Relaxed structures from a DFT study of the ligand transfer O* + COF2 → O-COF* + F*, which hands F to a top Zr atom (originally bonded to 6 O) on bare monoclinic ZrO2(-111)

They can include metastable forms and reference structures, such as a clean host or a free molecule. Learned potentials proposed many of the starting structures, and made any amorphous part.

A slab (CF2O73Zr36), relaxed in r2SCAN+rVV10 with the first 36 atoms held:
112
Lattice="11.9703 0 0 -4.9808 11.1149 0 0 0 25" pbc="T T F"
O 8.003 3.232 6
O 2.352 6.937 6
O -3.298 10.642 6
O 10.682 0.442 6.446
O 5.031 4.147 6.446
O -0.619 7.852 6.446
O 4.436 0.532 6.537
O -1.214 4.237 6.537
O 5.106 7.942 6.537
O 8.232 0.659 6.927
Zr 9.528 2.347 6.899
O 2.582 4.364 6.927
Zr 3.877 6.052 6.899
O -3.069 8.069 6.927
Zr -1.773 9.757 6.899
O 1.8 2.027 7.142
O 8.12 5.732 7.142
O 2.47 9.437 7.142
Zr 3.832 2.599 7.155
Zr -1.819 6.304 7.155
Zr 4.501 10.009 7.155
Zr 6.307 0.128 7.431
Zr 0.589 0.353 7.428
Zr 0.657 3.833 7.431
Zr 6.909 4.058 7.428
Zr 6.976 7.538 7.431
Zr 1.258 7.763 7.428
O 5.876 2.143 7.948
O 0.226 5.848 7.948
O 6.546 9.553 7.948
O -0.562 2.257 8.149
O 5.758 5.962 8.149
O 0.108 9.667 8.149
O 8.593 3.098 8.498
O 2.943 6.803 8.498
O -2.708 10.508 8.498
O 3.781 2.967 9.136
O -1.873 6.674 9.141
O 4.45 10.382 9.129
O 6.691 0.219 9.508
O 1.046 3.925 9.508
O 7.369 7.625 9.511
O 0.24 0.302 9.741
O 6.565 4.015 9.737
O 0.908 7.715 9.738
Zr 5.541 2.071 10.048
Zr -0.111 5.777 10.049
Zr 6.217 9.476 10.052
O 4.245 0.476 10.195
O -1.406 4.178 10.167
O 4.918 7.878 10.166
Zr -0.278 2.295 10.286
Zr 6.045 6.004 10.288
Zr 0.391 9.706 10.29
Zr 8.622 3.618 10.517
Zr 2.97 7.322 10.515
Zr -2.687 11.009 10.52
O 9.756 1.721 10.641
O 4.097 5.432 10.618
O -1.555 9.135 10.617
Zr 8.447 0.125 10.744
Zr 2.803 3.845 10.747
Zr -2.854 7.545 10.77
O 1.788 1.894 11.056
O 8.101 5.602 11.081
O 2.444 9.307 11.061
O 7.303 1.99 11.289
O 1.649 5.69 11.295
O -3.998 9.387 11.304
O 5.175 10.283 11.646
O 4.566 2.941 11.665
O -1.093 6.632 11.678
O -0.199 2.926 12.283
O 6.086 6.57 12.302
O 0.437 10.253 12.305
O 3.268 7.358 12.649
O 8.934 3.652 12.657
O -2.373 11.068 12.677
O 8.119 0.069 12.851
O 2.477 3.768 12.85
O -3.19 7.491 12.875
O 0.158 0.222 13.316
Zr 1.467 1.844 13.304
Zr 7.695 2.082 13.365
Zr 7.769 5.571 13.378
Zr 2.047 5.779 13.374
Zr 2.118 9.261 13.367
Zr -3.607 9.506 13.417
Zr 4.523 3.318 13.644
O 6.554 3.897 13.624
O 0.903 7.583 13.623
Zr 5.179 10.741 13.612
Zr -1.126 7.023 13.657
O 5.782 1.561 13.914
Zr -1.162 3.56 13.893
Zr 5.145 7.289 13.904
Zr -0.496 10.973 13.913
O 0.149 5.238 13.971
O 6.455 9.011 13.965
O -1.674 9.049 14.227
O 9.565 1.675 14.259
O 3.324 1.779 14.345
O 3.92 5.387 14.264
O 3.988 9.168 14.345
O -2.326 5.463 14.355
O 0.324 2.535 14.795
O 6.664 6.389 14.803
O 1.029 10.077 14.804
O -3.498 10.777 15.646
F 11.356 0.143 16.182
C 0.686 0.286 16.272
F 0.968 1.102 17.229

A slab (CF2O73Zr36), relaxed in r2SCAN+rVV10 with the first 36 atoms held:
112
Lattice="11.9703 0 0 -4.9808 11.1149 0 0 0 25" pbc="T T F"
O 8.003 3.232 6
O 2.352 6.937 6
O -3.298 10.642 6
O 10.682 0.442 6.446
O 5.031 4.147 6.446
O -0.619 7.852 6.446
O 4.436 0.532 6.537
O -1.214 4.237 6.537
O 5.106 7.942 6.537
O 8.232 0.659 6.927
Zr 9.528 2.347 6.899
O 2.582 4.364 6.927
Zr 3.877 6.052 6.899
O -3.069 8.069 6.927
Zr -1.773 9.757 6.899
O 1.8 2.027 7.142
O 8.12 5.732 7.142
O 2.47 9.437 7.142
Zr 3.832 2.599 7.155
Zr -1.819 6.304 7.155
Zr 4.501 10.009 7.155
Zr 6.307 0.128 7.431
Zr 0.589 0.353 7.428
Zr 0.657 3.833 7.431
Zr 6.909 4.058 7.428
Zr 6.976 7.538 7.431
Zr 1.258 7.763 7.428
O 5.876 2.143 7.948
O 0.226 5.848 7.948
O 6.546 9.553 7.948
O -0.562 2.257 8.149
O 5.758 5.962 8.149
O 0.108 9.667 8.149
O 8.593 3.098 8.498
O 2.943 6.803 8.498
O -2.708 10.508 8.498
O 3.773 2.958 9.141
O -1.875 6.658 9.139
O 4.447 10.369 9.137
O 6.691 0.216 9.511
O 1.047 3.919 9.512
O 7.363 7.625 9.51
O 0.243 0.304 9.739
O 6.561 4.009 9.738
O 0.91 7.71 9.739
Zr -0.106 5.77 10.049
Zr 6.21 9.478 10.049
Zr 5.535 2.072 10.057
O 4.248 0.47 10.203
O -1.399 4.178 10.2
O 4.919 7.884 10.196
Zr -0.275 2.293 10.289
Zr 6.042 5.995 10.288
Zr 0.391 9.701 10.286
Zr 8.618 3.609 10.517
Zr 2.967 7.316 10.515
Zr -2.684 11.017 10.518
O 9.743 1.722 10.607
O 4.091 5.43 10.61
O -1.564 9.129 10.601
Zr 8.448 0.128 10.753
Zr 2.811 3.826 10.774
Zr -2.852 7.534 10.756
O 1.778 1.893 11.08
O 8.097 5.597 11.072
O 2.447 9.306 11.063
O 7.301 1.98 11.292
O 1.648 5.678 11.3
O -4.008 9.385 11.296
O 4.561 2.935 11.677
O -1.086 6.644 11.672
O 5.232 10.349 11.67
O -0.251 2.812 12.312
O 6.067 6.522 12.306
O 0.411 10.201 12.308
O 3.244 7.363 12.649
O 8.908 3.643 12.658
O -2.404 11.043 12.651
O 8.112 0.054 12.856
O 2.48 3.76 12.888
O -3.188 7.462 12.86
Zr 1.432 1.84 13.376
Zr 7.681 2.069 13.369
Zr 7.746 5.549 13.377
Zr 2.028 5.784 13.375
Zr 2.099 9.256 13.374
Zr -3.621 9.475 13.375
O 6.537 3.874 13.619
O 0.217 0.171 13.658
Zr 4.513 3.289 13.7
Zr -1.146 7.004 13.653
O 0.885 7.583 13.667
Zr 5.176 10.714 13.651
O 5.755 1.53 13.865
Zr -1.188 3.554 13.909
O 0.106 5.246 13.902
Zr 5.122 7.265 13.9
O 6.428 8.953 13.902
Zr -0.525 10.955 13.903
O 9.552 1.664 14.274
O 3.878 5.425 14.295
O -1.753 9.073 14.279
O 3.295 1.717 14.365
O -2.348 5.458 14.365
O 3.975 9.166 14.363
O 0.338 2.666 14.812
O 6.639 6.361 14.807
O 1.004 10.078 14.807
O 4.898 3.437 16.1
F 2.815 3.923 16.671
C 4.084 3.769 16.895
F 4.341 4.021 18.144

A slab (CF2O73Zr36), relaxed in r2SCAN+rVV10 with the first 36 atoms held:
112
Lattice="11.9703 0 0 -4.9808 11.1149 0 0 0 25" pbc="T T F"
O 8.003 3.232 6
O 2.352 6.937 6
O -3.298 10.642 6
O 10.682 0.442 6.446
O 5.031 4.147 6.446
O -0.619 7.852 6.446
O 4.436 0.532 6.537
O -1.214 4.237 6.537
O 5.106 7.942 6.537
O 8.232 0.659 6.927
Zr 9.528 2.347 6.899
O 2.582 4.364 6.927
Zr 3.877 6.052 6.899
O -3.069 8.069 6.927
Zr -1.773 9.757 6.899
O 1.8 2.027 7.142
O 8.12 5.732 7.142
O 2.47 9.437 7.142
Zr 3.832 2.599 7.155
Zr -1.819 6.304 7.155
Zr 4.501 10.009 7.155
Zr 6.307 0.128 7.431
Zr 0.589 0.353 7.428
Zr 0.657 3.833 7.431
Zr 6.909 4.058 7.428
Zr 6.976 7.538 7.431
Zr 1.258 7.763 7.428
O 5.876 2.143 7.948
O 0.226 5.848 7.948
O 6.546 9.553 7.948
O -0.562 2.257 8.149
O 5.758 5.962 8.149
O 0.108 9.667 8.149
O 8.593 3.098 8.498
O 2.943 6.803 8.498
O -2.708 10.508 8.498
O 3.778 2.962 9.137
O -1.873 6.669 9.142
O 4.448 10.37 9.137
O 6.695 0.216 9.508
O 1.042 3.923 9.51
O 7.367 7.626 9.512
O 0.241 0.303 9.738
O 6.561 4.009 9.739
O 0.91 7.713 9.74
Zr 5.541 2.068 10.048
Zr 6.214 9.476 10.048
Zr -0.116 5.779 10.06
O 4.247 0.475 10.186
O -1.404 4.177 10.187
O 4.919 7.884 10.192
Zr -0.278 2.294 10.284
Zr 6.044 5.999 10.288
Zr 0.392 9.702 10.288
Zr 8.617 3.61 10.516
Zr 2.968 7.315 10.517
Zr -2.682 11.023 10.516
O 9.744 1.722 10.612
O 4.092 5.427 10.609
O -1.556 9.134 10.62
Zr 8.45 0.127 10.754
Zr 2.798 3.833 10.752
Zr -2.841 7.531 10.771
O 1.776 1.897 11.065
O 8.1 5.599 11.074
O 2.45 9.304 11.067
O 7.295 1.976 11.294
O 1.649 5.681 11.295
O -4.001 9.389 11.297
O 4.56 2.934 11.67
O -1.095 6.625 11.692
O 5.231 10.344 11.669
O -0.239 2.844 12.301
O 6.075 6.528 12.304
O 0.43 10.258 12.297
O 8.901 3.635 12.647
O 3.269 7.351 12.656
O -2.399 11.071 12.652
O 8.119 0.057 12.858
O 2.464 3.764 12.857
O -3.183 7.472 12.878
Zr 1.437 1.854 13.374
Zr 7.683 2.069 13.373
Zr 7.757 5.549 13.37
Zr 2.041 5.776 13.367
Zr 2.103 9.257 13.362
Zr -3.621 9.493 13.37
O 0.88 7.587 13.545
O 0.214 0.182 13.637
O 6.54 3.879 13.642
Zr 5.176 10.713 13.65
Zr 4.512 3.308 13.65
Zr -1.151 7.041 13.704
O 5.766 1.548 13.914
Zr -1.193 3.552 13.898
Zr 5.14 7.266 13.905
O 6.431 8.959 13.902
Zr -0.515 10.973 13.901
O 0.14 5.254 13.994
O 9.558 1.675 14.27
O -2.338 5.433 14.334
O 3.911 5.371 14.265
O -1.752 9.107 14.258
O 3.309 1.762 14.361
O 3.976 9.165 14.36
O 0.331 2.66 14.804
O 6.66 6.369 14.802
O 0.997 10.056 14.796
O -0.553 6.998 16.095
F 1.499 6.174 16.273
C 0.187 6.116 16.376
F -0.14 4.997 16.942

A slab (CF2O73Zr36), relaxed in r2SCAN+rVV10 with the first 36 atoms held:
112
Lattice="11.9703 0 0 -4.9808 11.1149 0 0 0 25" pbc="T T F"
O 8.003 3.232 6
O 2.352 6.937 6
O -3.298 10.642 6
O 10.682 0.442 6.446
O 5.031 4.147 6.446
O -0.619 7.852 6.446
O 4.436 0.532 6.537
O -1.214 4.237 6.537
O 5.106 7.942 6.537
O 8.232 0.659 6.927
Zr 9.528 2.347 6.899
O 2.582 4.364 6.927
Zr 3.877 6.052 6.899
O -3.069 8.069 6.927
Zr -1.773 9.757 6.899
O 1.8 2.027 7.142
O 8.12 5.732 7.142
O 2.47 9.437 7.142
Zr 3.832 2.599 7.155
Zr -1.819 6.304 7.155
Zr 4.501 10.009 7.155
Zr 6.307 0.128 7.431
Zr 0.589 0.353 7.428
Zr 0.657 3.833 7.431
Zr 6.909 4.058 7.428
Zr 6.976 7.538 7.431
Zr 1.258 7.763 7.428
O 5.876 2.143 7.948
O 0.226 5.848 7.948
O 6.546 9.553 7.948
O -0.562 2.257 8.149
O 5.758 5.962 8.149
O 0.108 9.667 8.149
O 8.593 3.098 8.498
O 2.943 6.803 8.498
O -2.708 10.508 8.498
O 3.772 2.949 9.138
O -1.888 6.619 9.136
O 4.442 10.359 9.139
O 6.695 0.208 9.514
O 1.035 3.91 9.525
O 7.356 7.627 9.506
O 0.245 0.315 9.739
O 6.561 4.005 9.734
O 0.912 7.707 9.732
Zr 5.539 2.069 10.047
Zr 6.204 9.48 10.049
Zr -0.098 5.772 10.06
O 4.266 0.466 10.226
O 4.915 7.887 10.222
O -1.381 4.167 10.31
Zr 6.049 5.999 10.281
Zr 0.398 9.692 10.29
Zr -0.291 2.295 10.359
Zr 8.612 3.598 10.515
Zr 2.957 7.295 10.535
O -1.573 9.138 10.545
Zr -2.678 10.993 10.474
O 9.722 1.723 10.586
O 4.097 5.428 10.589
Zr -2.855 7.545 10.743
Zr 8.446 0.115 10.76
Zr 2.806 3.862 10.756
O 1.808 1.88 11.065
O 8.101 5.586 11.065
O 2.45 9.282 11.071
O 7.3 1.981 11.301
O 1.648 5.676 11.309
O -4.004 9.407 11.285
O -1.069 6.736 11.624
O 4.571 2.951 11.657
O 5.254 10.388 11.666
O 6.071 6.528 12.287
O 0.384 10.103 12.333
O -0.257 2.578 12.443
O -2.395 11.05 12.62
O 8.905 3.637 12.695
O 3.196 7.314 12.693
O 8.074 0.004 12.839
O 2.455 3.716 12.845
O -3.196 7.489 12.82
Zr 1.544 1.725 13.205
Zr 7.675 2.018 13.38
Zr 7.712 5.563 13.364
Zr 2.1 9.193 13.389
Zr -3.625 9.474 13.383
Zr 2.003 5.701 13.482
Zr 4.532 3.296 13.639
O 6.553 3.849 13.642
O -0.018 5.15 13.619
Zr -1.15 7.005 13.611
Zr 5.183 10.71 13.65
O 0.282 0.19 13.803
O 0.892 7.498 13.805
O 6.431 8.947 13.839
O 5.765 1.502 13.881
Zr 5.112 7.25 13.888
Zr -0.501 10.919 13.937
Zr -1.366 3.624 13.972
O 4.027 5.329 14.148
O 9.553 1.573 14.197
O 3.318 1.72 14.343
O -2.397 5.547 14.292
O -1.76 9.09 14.269
O 3.986 9.152 14.345
O 6.642 6.387 14.793
O 1.021 10.053 14.819
O 0.734 2.808 14.969
O 1.804 4.701 15.542
C 1.282 3.614 15.777
F -1.565 3.585 15.895
F 1.293 3.206 17.034

A slab (CF2O73Zr36), relaxed in r2SCAN+rVV10 with the first 36 atoms held:
112
Lattice="11.9703 0 0 -4.9808 11.1149 0 0 0 25" pbc="T T F"
O 8.003 3.232 6
O 2.352 6.937 6
O -3.298 10.642 6
O 10.682 0.442 6.446
O 5.031 4.147 6.446
O -0.619 7.852 6.446
O 4.436 0.532 6.537
O -1.214 4.237 6.537
O 5.106 7.942 6.537
O 8.232 0.659 6.927
Zr 9.528 2.347 6.899
O 2.582 4.364 6.927
Zr 3.877 6.052 6.899
O -3.069 8.069 6.927
Zr -1.773 9.757 6.899
O 1.8 2.027 7.142
O 8.12 5.732 7.142
O 2.47 9.437 7.142
Zr 3.832 2.599 7.155
Zr -1.819 6.304 7.155
Zr 4.501 10.009 7.155
Zr 6.307 0.128 7.431
Zr 0.589 0.353 7.428
Zr 0.657 3.833 7.431
Zr 6.909 4.058 7.428
Zr 6.976 7.538 7.431
Zr 1.258 7.763 7.428
O 5.876 2.143 7.948
O 0.226 5.848 7.948
O 6.546 9.553 7.948
O -0.562 2.257 8.149
O 5.758 5.962 8.149
O 0.108 9.667 8.149
O 8.593 3.098 8.498
O 2.943 6.803 8.498
O -2.708 10.508 8.498
O 3.772 2.948 9.138
O -1.888 6.619 9.136
O 4.442 10.359 9.139
O 6.695 0.208 9.514
O 1.035 3.91 9.525
O 7.356 7.627 9.506
O 0.245 0.315 9.739
O 6.562 4.005 9.734
O 0.912 7.707 9.732
Zr 5.539 2.069 10.047
Zr 6.204 9.48 10.049
Zr -0.098 5.772 10.06
O 4.266 0.466 10.226
O 4.915 7.887 10.222
O -1.381 4.167 10.31
Zr 6.049 5.999 10.281
Zr 0.398 9.692 10.29
Zr -0.291 2.295 10.359
Zr 8.612 3.598 10.515
Zr 2.957 7.295 10.535
O -1.573 9.138 10.545
Zr -2.678 10.993 10.474
O 9.722 1.723 10.586
O 4.097 5.428 10.59
Zr -2.855 7.545 10.743
Zr 8.446 0.115 10.76
Zr 2.806 3.862 10.756
O 1.808 1.88 11.065
O 8.101 5.586 11.065
O 2.45 9.282 11.071
O 7.3 1.981 11.301
O 1.648 5.676 11.309
O -4.005 9.407 11.285
O -1.069 6.736 11.624
O 4.571 2.951 11.657
O 5.254 10.388 11.666
O 6.071 6.528 12.287
O 0.384 10.103 12.333
O -0.257 2.577 12.443
O -2.395 11.05 12.62
O 8.905 3.637 12.695
O 3.196 7.314 12.693
O 8.074 0.004 12.839
O 2.455 3.716 12.845
O -3.196 7.489 12.82
Zr 1.544 1.726 13.205
Zr 7.675 2.018 13.38
Zr 7.713 5.563 13.364
Zr 2.1 9.193 13.389
Zr -3.625 9.474 13.383
Zr 2.003 5.701 13.482
Zr 4.531 3.296 13.639
O 6.553 3.849 13.642
O -0.018 5.15 13.62
Zr -1.15 7.005 13.611
Zr 5.183 10.71 13.65
O 0.281 0.19 13.803
O 0.892 7.498 13.805
O 6.431 8.947 13.839
O 5.766 1.502 13.881
Zr 5.112 7.25 13.888
Zr -0.501 10.919 13.937
Zr -1.366 3.624 13.972
O 4.027 5.329 14.148
O 9.554 1.573 14.197
O 3.318 1.719 14.343
O -2.397 5.547 14.293
O -1.76 9.09 14.269
O 3.985 9.152 14.345
O 6.642 6.387 14.793
O 1.021 10.053 14.819
O 0.734 2.808 14.969
O 1.804 4.701 15.543
C 1.282 3.614 15.777
F -1.565 3.586 15.895
F 1.294 3.205 17.034

A slab (CF2O73Zr36), relaxed in r2SCAN+rVV10 with the first 36 atoms held:
112
Lattice="11.9703 0 0 -4.9808 11.1149 0 0 0 25" pbc="T T F"
O 8.003 3.232 6
O 2.352 6.937 6
O -3.298 10.642 6
O 10.682 0.442 6.446
O 5.031 4.147 6.446
O -0.619 7.852 6.446
O 4.436 0.532 6.537
O -1.214 4.237 6.537
O 5.106 7.942 6.537
O 8.232 0.659 6.927
Zr 9.528 2.347 6.899
O 2.582 4.364 6.927
Zr 3.877 6.052 6.899
O -3.069 8.069 6.927
Zr -1.773 9.757 6.899
O 1.8 2.027 7.142
O 8.12 5.732 7.142
O 2.47 9.437 7.142
Zr 3.832 2.599 7.155
Zr -1.819 6.304 7.155
Zr 4.501 10.009 7.155
Zr 6.307 0.128 7.431
Zr 0.589 0.353 7.428
Zr 0.657 3.833 7.431
Zr 6.909 4.058 7.428
Zr 6.976 7.538 7.431
Zr 1.258 7.763 7.428
O 5.876 2.143 7.948
O 0.226 5.848 7.948
O 6.546 9.553 7.948
O -0.562 2.257 8.149
O 5.758 5.962 8.149
O 0.108 9.667 8.149
O 8.593 3.098 8.498
O 2.943 6.803 8.498
O -2.708 10.508 8.498
O 3.779 2.964 9.137
O -1.874 6.638 9.135
O 4.445 10.382 9.138
O 6.701 0.217 9.515
O 1.041 3.922 9.524
O 7.36 7.624 9.502
O 0.241 0.318 9.747
O 6.557 4.007 9.735
O 0.913 7.71 9.735
Zr 5.541 2.066 10.047
Zr -0.098 5.776 10.051
Zr 6.196 9.497 10.063
O 4.257 0.469 10.184
O -1.395 4.176 10.248
O 4.914 7.883 10.175
Zr 6.047 6.008 10.278
Zr 0.404 9.703 10.288
Zr -0.292 2.31 10.361
Zr 8.612 3.611 10.51
Zr 2.972 7.318 10.522
Zr -2.676 10.994 10.479
O 9.735 1.737 10.631
O 4.099 5.43 10.614
O -1.552 9.126 10.576
Zr 2.814 3.855 10.746
Zr -2.851 7.537 10.732
Zr 8.465 0.113 10.781
O 1.809 1.884 11.048
O 8.088 5.599 11.051
O 2.451 9.294 11.063
O 7.299 1.991 11.296
O 1.651 5.684 11.304
O -3.986 9.385 11.255
O 4.549 2.925 11.671
O -1.071 6.661 11.663
O 5.209 10.329 11.682
O 6.071 6.579 12.291
O 0.423 10.201 12.31
O -0.202 2.772 12.416
O -2.334 11.059 12.614
O 8.889 3.699 12.688
O 3.25 7.347 12.666
O -3.199 7.487 12.808
O 8.072 0.032 12.865
O 2.452 3.733 12.853
Zr 1.532 1.737 13.176
O 0.252 0.158 13.318
Zr 7.712 5.581 13.347
Zr -3.626 9.46 13.334
Zr 7.649 2.064 13.354
Zr 2.017 5.75 13.39
Zr 2.129 9.241 13.374
O 6.505 3.887 13.583
Zr -1.134 7.048 13.636
Zr 4.494 3.308 13.656
O 0.895 7.549 13.664
Zr 5.202 10.767 13.73
O 5.746 1.544 13.936
Zr 5.129 7.301 13.909
O 6.474 8.97 13.947
Zr -0.492 10.947 13.919
Zr -1.372 3.654 13.995
O 0.121 5.161 13.956
O 9.536 1.664 14.091
O -1.741 9.073 14.241
O 3.277 1.731 14.344
O 3.891 5.353 14.257
O -2.371 5.563 14.269
O 3.998 9.165 14.355
O 6.625 6.364 14.792
O 1.017 10.046 14.805
O 0.342 2.197 15.024
O 11.172 0.37 15.734
C -0.125 1.381 15.891
F 10.24 3.521 15.898
F 0.221 1.684 17.133
